{"compound": "trigonal CuSnSb", "space_group": "P3m1", "system": "(11-20) facet, 10.1 Å film", "method": "r2SCAN", "WF [eV]": 4.5}